Compound	Symmetry	Case	Method	Remark	Result
aqueous cleavage of the Si-F bond of Si(OH)3-F by water (helped by NH4⁺)	-	3 additional explicit H₂O, etchant at 1 mol L⁻¹, alternative pathway (associative) rather than the lowest found	PBE0-D3(BJ)/SMD//B3LYP-D4	this method missed its lab check	Gibbs energy barrier at 25 °C (largest rise from the reactants or any minimum reached first) 82.2 kJ/mol
an O vacancy with added S near the interface of amorphous Al2O3 on amorphous InGaZn4O7	-	0.1 Å into the amorphous Al2O3 from interface 1	HISS	one site in one model; a metastable level in HSE06; the defect moves or rebonds away from this site; its depth differs with its charge; the same calculation in HSE06 missed its lab check	transition level above valence band of amorphous InGaZn4O7 (+4/+3) 2.08 eV
Pt₃Sb₂	Ibam, orthorhombic	r²SCAN geometry, c < a < b setting	HSE06 + Boltzmann transport with a constant relaxation time	the same calculation in r2SCAN missed its lab check on Hall coefficients for a constant mean free path; the mean Hall coefficient's sign depends on the scattering that is assumed	ordinary weak-field Hall coefficient at 295 K (negative if electron-like) (field along a) 2.29 ×10⁻¹⁰ m³/C; ordinary weak-field Hall coefficient at 295 K (negative if electron-like) (field along b) 2.27 ×10⁻¹⁰ m³/C; ordinary weak-field Hall coefficient at 295 K (negative if electron-like) (field along c) 0.417 ×10⁻¹⁰ m³/C; ordinary weak-field Hall coefficient at 295 K (negative if electron-like) (averaged over directions) 1.66 ×10⁻¹⁰ m³/C
bare (111)-oriented rhodium surface	-	surface Rh atom (bonded to H and 9 Rh; level with the adsorbate-free surface's top heavy atom; one of 3 alike) beside adsorbed atomic H, coverage = 1.01/nm2	r2SCAN+rVV10	-	bond length Rh-H 1.83 Å; shortest bond length Rh-Rh 2.65 Å; longest bond length Rh-Rh 2.74 Å
reaction Hf(N(CH3)2)3N* → Hf(N(CH3)2)2N* + N(CH3)2* on Hf/N-terminated HfN(100)	-	-	rev-vdW-DF2	the program warned about an electronic state	Hf-N distance in the transition state (breaking bond) 3.48 Å; magnitude of the transition state's imaginary frequency (rigid slab) 149 cm-1; net Bader charge on the adsorbate in the transition state -1.42 e; zero-point correction to the forward barrier -0.03 eV
missing O atom with 2 H atoms added, near the boundary of amorphous Al₂O₃ on amorphous InGaZnO₄	-	within non-crystalline Al₂O₃, 1.4 Å from interface no. 2	r²SCAN	one site in one model; one charge is only metastable; the same calculation in HSE06 missed its lab check	transition level above valence band of amorphous InGaZnO4 (+2/0) 2.84 eV
monoclinic (P21/c) ZrO2 with La on 6.25% of the cation sites and F on 3.12% of the anion sites	-	stress-free, one quasi-random Zr30La2O62F2 cell	r2SCAN+rVV10	not checked against measurements	mean optical permittivity 4.80
gas-phase dissociation Ta(OEt)⁺ → Ta + OEt⁺ (rearranged)	-	-	ωB97M-V//ωB97X-D3(BJ)	not checked against measurements; includes a large, rough spin-orbit shift; a ground state's spin is unsure; an atom's spin-orbit lowering may be too small	dissociation energy at 0 K 3.93 eV